First-principles data

r2SCAN+rVV10 run on a-Si₃N₄ with an areal density of 4.3 per nm² for NH₂ and 4.3 per nm² for NH, reaction [C5H7O2]* + HfCp(OMe)3 → OMe* + [C5H7O2]Hf(C5H5)(OMe)2 (HfCp(OMe)3 = (cyclopentadienyl)trimethoxohafnium) at a full inhibitor layer of acetylacetone (enol) (bound by Hacac + NH2* → C5H7O2* + NH3; 3.4 per nm²), less one molecule per cell,, slab cell with a surface area of 1.16 nm² (remark: an unconfirmed saddle; one patch of a glass that a learned potential made; the slab has a lower form) finished: shorter of the two reacting Hf-O distances at the TS = 2.17 Å, transition-state Hf-O distance of the reacting pairs, longer of the two = 3.29 Å, shorter of the two reacting O-Si distances at the TS = 1.85 Å, transition-state O-Si distance of the reacting pairs, longer of the two = 2.59 Å